## C_i near the SiO2/4H-SiC interface, polar (0001) and (000-1) faces, Si face ((0001)) of 4H-SiC under SiO2, 4.2 Å into the 4H-SiC from interface 1, q = +2: bonded to 1 C + 2 Si, q = -2: bonded to 1 C + 3 Si
TASK results
remark: one site in one model; its depth differs with its charge; the same calculation in HSE06 missed its lab check
-1/-2 trap level above the valence band edge of 4H-SiC: 2.91 eV